Calculated properties

compound & symmetry & method & mean atomic volume [Å3/atom] \\
\hline
HfZrW4 & F-43m, cubic & r2SCAN & 18.3 \\